{"compound": "non-crystalline In-Zn oxide of metal composition In:Zn = 1:1", "system": "Zn atom (bonded to 4 O; 2.49 Å from the defect) at an O vacancy (charge +2; the missing O was bonded to 3 In and 1 Zn; nearest metals In at 2.1 Å, Zn at 2.5 Å, In at 2.6 Å, In at 2.6 Å and In at 3.5 Å)", "method": "r²SCAN", "remark": "not checked against measurements; a learned potential made the glass; includes a lasting rearrangement of the glass; without the cell's charged background, about 0.2 eV higher per unit of positive charge; with the core hole its sign may differ", "initial-state Zn 1s core-level binding energy shift relative to the Zn average in the defect-free film [eV]": 0.18, "initial-state contribution to the Zn 1s binding energy shift, referenced to the same atom with no defect present [eV]": 0.16}